Calculated properties

hexagonal LaRhP [P63/mmc] / GGA-PBEsol / lowest ω_opt(Γ) (< 0 if imaginary): 12.01 cm-1
orthorhombic TiPdAu2 [Pmmn] / PET-OMat-S (machine-learned potential) / lowest ω_opt(Γ) (< 0 if imaginary): 59.74 cm-1